| Compound | Symmetry | Theory | Result |
|---|---|---|---|
| BaYMg6 | P-6m2 | r2SCAN meta-GGA | elastic stiffness C11 40.6 GPa; elastic stiffness C12 30.7 GPa; elastic stiffness C13 16.5 GPa; elastic stiffness C33 69.1 GPa; elastic stiffness C44 12.9 GPa |
| monoclinic Ca5Zn2 | C2/c | r2SCAN meta-GGA | elastic stiffness C44 13.5 GPa; elastic stiffness C55 14.7 GPa; elastic stiffness C66 8.1 GPa; elastic stiffness C15 0.0 GPa; elastic stiffness C25 0.0 GPa; elastic stiffness C35 0.0 GPa |
| monoclinic Sr6AgN | C2/m | r2SCAN+rVV10 | elastic stiffness C44 9.1 GPa; elastic stiffness C55 9.8 GPa; elastic stiffness C66 7.6 GPa; elastic stiffness C15 -0.9 GPa; elastic stiffness C25 1.6 GPa; elastic stiffness C35 -0.2 GPa |
| triclinic C11H18N2Sn | P-1 | r2SCAN+rVV10 | elastic stiffness C45 1.1 GPa; elastic stiffness C46 -1.7 GPa; elastic stiffness C56 0.2 GPa |
| hexagonal V4ZnAlN2 | P-6m2 | r2SCAN meta-GGA | elastic stiffness C11 344 GPa; elastic stiffness C12 62.2 GPa; elastic stiffness C13 104 GPa; elastic stiffness C33 319 GPa; elastic stiffness C44 123 GPa |
| layered perovskite Pr2Ti2O7 | - | r2SCAN meta-GGA | elastic stiffness C44 50.5 GPa; elastic stiffness C55 81.6 GPa; elastic stiffness C66 124 GPa; elastic stiffness C15 1.0 GPa; elastic stiffness C25 1.0 GPa; elastic stiffness C35 0.0 GPa |
| Ti3NbMn | C2/m | r2SCAN meta-GGA | elastic stiffness C11 228 GPa; elastic stiffness C12 99.7 GPa; elastic stiffness C13 108 GPa; elastic stiffness C22 256 GPa; elastic stiffness C23 103 GPa; elastic stiffness C33 202 GPa |
| rhombohedral KNdS2 | R-3m | r2SCAN+rVV10 | elastic stiffness C11 95.3 GPa; elastic stiffness C12 26.0 GPa; elastic stiffness C13 25.8 GPa; elastic stiffness C33 67.5 GPa; elastic stiffness C44 28.7 GPa; elastic stiffness C14 9.8 GPa |
| orthorhombic Pd9Si2 | Pnma | r2SCAN meta-GGA | elastic stiffness C11 272 GPa; elastic stiffness C12 130 GPa; elastic stiffness C13 139 GPa; elastic stiffness C22 247 GPa; elastic stiffness C23 146 GPa; elastic stiffness C33 259 GPa |
| YPSe3S | P-1 | r2SCAN+rVV10 | elastic stiffness C11 67.0 GPa; elastic stiffness C12 11.9 GPa; elastic stiffness C13 13.6 GPa; elastic stiffness C22 59.5 GPa; elastic stiffness C23 8.2 GPa; elastic stiffness C33 23.5 GPa |
| monoclinic LaYW2C3 | Cm | r2SCAN meta-GGA | elastic stiffness C46 -10.1 GPa |
| monoclinic Y3Mg7 | C2/m | r2SCAN meta-GGA | elastic stiffness C11 62.6 GPa; elastic stiffness C12 31.4 GPa; elastic stiffness C13 30.6 GPa; elastic stiffness C22 82.5 GPa; elastic stiffness C23 9.6 GPa; elastic stiffness C33 86.1 GPa |
| C8H8BiCl3N4 | P-1 | r2SCAN+rVV10 | elastic stiffness C11 29.2 GPa; elastic stiffness C12 13.7 GPa; elastic stiffness C13 11.3 GPa; elastic stiffness C22 27.0 GPa; elastic stiffness C23 11.5 GPa; elastic stiffness C33 19.9 GPa |
| monoclinic Ca2AgZnN | P2_1/m | r2SCAN meta-GGA | elastic stiffness C44 35.4 GPa; elastic stiffness C55 28.3 GPa; elastic stiffness C66 21.9 GPa; elastic stiffness C15 3.3 GPa; elastic stiffness C25 -11.1 GPa; elastic stiffness C35 19.2 GPa |
| triclinic CaNiP2O7 | P-1 | r2SCAN+U | elastic stiffness C45 -11.0 GPa; elastic stiffness C46 -0.6 GPa; elastic stiffness C56 5.4 GPa |
| monoclinic La3Al2Sn4 | C2/m | r2SCAN meta-GGA | elastic stiffness C46 19.1 GPa |